Within r2SCAN+rVV10, Hf2ZrTiO8 (C2/m) (remark: doubtful: it includes the strain energy of another functional's geometry) is found to have a formation energy of -3.7 eV/atom.
Sr2ZrPbO6 (Pmm2) was studied in vdW-DF-C09 (remark: doubtful: it includes the strain energy of another functional's geometry), where its formation energy equals -2.7 eV/atom.
GeO2 (germanium(IV) oxide) (P6_322) was studied in DFT (PBEsol), where its formation energy equals -1.6 eV/atom. When GeO2 (phase not stated) is measured, the formation enthalpy is -536.8 kJ/mol (298 K).
HfSiO4 (hafnium(IV) silicate) (P-3m1) was studied in SevenNet-l3i5 (machine-learned potential), where its formation energy equals -2.9 eV/atom. Experimentally, HfSiO4 (hafnon (zircon structure), I41/amd) has a formation enthalpy of -2050.6 kJ/mol (298 K, drop solution calorimetry).
TaSi2CGe2 (P3m1) was studied in DFT (PBE) (remark: doubtful: it includes the strain energy of another functional's geometry), where its formation energy equals 0.3 eV/atom.
Within revPBE, Pb2ZrTiO6 (P4mm) (remark: doubtful: it includes the strain energy of another functional's geometry) is found to have a formation energy of -2.2 eV/atom.
PbCdSSe (Pmm2) was studied in DFT-LDA (remark: doubtful: it includes the strain energy of another functional's geometry), where its formation energy equals -0.5 eV/atom.
Within PET-OMAD-S (machine-learned potential), LiCu5 (P6/mmm) is found to have a formation energy of 0.1 eV/atom.
Li3LaPAs (P3m1) was studied in r2SCAN meta-GGA, where its formation energy equals -1.2 eV/atom.
NbSTe (P-6m2) was studied in r2SCAN meta-GGA (remark: doubtful: it includes the strain energy of another functional's geometry), where its formation energy equals -0.8 eV/atom.
Within DFT (PBEsol), Ga2AlN3 (P3m1) (P3m1 order with 17% unlike pairs) is found to have a formation energy of -0.9 eV/atom.
Within DFT-LDA, HfMoCSi (R3m) (remark: doubtful: it includes the strain energy of another functional's geometry) is found to have a formation energy of -0.4 eV/atom.
Os4Cd3Si3 (C2/m) was studied in revTPSS (remark: doubtful: it includes the strain energy of another functional's geometry), where its formation energy equals 0.0 eV/atom.
Within r2SCAN meta-GGA, ordered In0.125Ga0.625Al0.25As (Cm) (remark: doubtful: it includes the strain energy of another functional's geometry) is found to have a formation energy of -0.5 eV/atom.
Within DFT (PBEsol), Ta2AlCN2 (Pm) is found to have a formation energy of -0.6 eV/atom.
GdAg3Al7 (R-3c) was studied in PBE+U, where its formation energy equals -0.2 eV/atom.